Computed values

AlN, complex of zinc at the aluminum position and silicon at the aluminum position, charge +1, spin 1/2, about C1 symmetry, nucleus: Al with 4 N at 1.87 to 1.91 Å, 1.91 Å from the atom with the most spin; DFT-HSE06 (remark: the isotropic part lacks core polarization); smallest-magnitude principal value of the ²⁷Al hyperfine tensor: -21.3 MHz; ²⁷Al principal hyperfine constant Aii (middle in magnitude): -23.6 MHz; aluminum-27 A-tensor principal value with the largest magnitude: -24.2 MHz
corundum (Al2O3), complex of fluorine at the oxygen position and carbon at the aluminum position, charge +1, spin 1/2, about C1 symmetry, nucleus: Al with 5 O at 1.83 to 2.13 Å and 1 F at 1.85 Å, 3.17 Å from the atom with the most spin; DFT-HSE06 (remark: the isotropic part lacks core polarization); smallest-magnitude principal value of the ²⁷Al hyperfine tensor: 16.5 MHz; ²⁷Al principal hyperfine constant Aii (middle in magnitude): 16.6 MHz; aluminum-27 A-tensor principal value with the largest magnitude: 21.2 MHz